Calculated properties

| Formula | Space group | System | Method | Average outward breathing displacement of the defect's nearest neighbours [Å] | Maximum displacement of a host atom from its unrelaxed position [Å] |
|---|---|---|---|---|---|
| HfTa3Nb2N6 | P3m1 | neutral Hf-on-Ta antisite (site 3 of 3), 48-atom cell | r²SCAN | 0.034 | 0.037 |
| TiNbMo6 | P4/mmm | neutral missing Ti atom, cell size N_atoms = 32 | r²SCAN | -0.054 | 0.054 |
| AlSnS2 | R-3m | neutral S on the Al site, cell size N_atoms = 28 | r²SCAN | -0.010 | 0.058 |
| SrAu2Al2 | P4/nmm | neutral Sr vacancy, 40-atom cell | r²SCAN | -0.036 | 0.084 |